B6AsN4 (P3); r2SCAN; calculated density 2.67 g/cm^3; formation energy with respect to competing phases 101 meV atom⁻¹; cohesive energy (E_coh) 6.33 eV atom⁻¹; density of states at the Fermi energy 0.04 per eV per atom
Na3Li4SrAg2Mg2Te8 (C2/m), (201) surface; r2SCAN; specific surface energy 0.32 J/m^2
RuAsTe (P21/c), interstitial H; r2SCAN+rVV10, against HSE06's band edges; H⁺ interstitial formation energy at the valence band edge 0.65 eV
Ta3GaC2 (P63/mmc), (10-10) surface; r2SCAN (remark: on (10−10), O next to Ta, H to Ga and Ta); r²SCAN barrier height ΔE‡ for dissociating adsorbed H2O 0.53 eV; transition-state energy ETS for dissociative adsorption of H2O (r²SCAN) -0.28 eV; dissociative chemisorption energy of H2O with fragments on neighbouring sites at the r²SCAN level -1.62 eV
ScBe4C2N (R3m); HSE06; calculated direct band gap 2.70 eV
iron palladium (FePd) (C2/m); r2SCAN; shear elastic modulus 51 GPa; modulus of elasticity 139 GPa
CsRbLiGaAs2 (Pbcm); HSE06+D3; ΔHf -0.71 eV atom⁻¹
CsNiIr2Te6 (P-31m); r2SCAN+rVV10; ΔHf -0.39 eV atom⁻¹